DFT results

r2SCAN gives GaAg2 [Cmc21] an electronic DOS at the Fermi energy of 0.24 per eV per atom.

r2SCAN predicts that La2Pd3InGe4 [P-4m2] has an electronic DOS at the Fermi energy of 0.34 per eV per atom.

r2SCAN+rVV10 predicts that BiPb2Eu [P4/mmm] has an electronic DOS at the Fermi energy of 0.63 per eV per atom.

r2SCAN predicts that ZnRhCrTi [F-43m] has an electronic DOS at the Fermi energy of 0.056 per eV per atom.

r2SCAN gives In7Pd4Ca3 [C2/m] an electronic DOS at the Fermi energy of 0.36 per eV per atom.

r2SCAN predicts that Ga3PdSc6 [P21/m] has an electronic DOS at the Fermi energy of 0.76 per eV per atom.

r2SCAN gives CmRhIr [Imma] an electronic DOS at the Fermi energy of 0.49 per eV per atom.

r2SCAN predicts that NiRhZn3 [Cmcm] has an electronic DOS at the Fermi energy of 0.29 per eV per atom.

r2SCAN gives La2AgSn [Fm-3m] an electronic DOS at the Fermi energy of 0.44 per eV per atom.

r2SCAN gives PtRu4Y5 [P4/mmm] an electronic DOS at the Fermi energy of 0.49 per eV per atom.

r2SCAN predicts that ordered Ba0.5Sr2.5Au2 [C2/m] has an electronic DOS at the Fermi energy of 0.71 per eV per atom.

r2SCAN predicts that La2ScPd9 [P4/mmm] has an electronic DOS at the Fermi energy of 0.25 per eV per atom.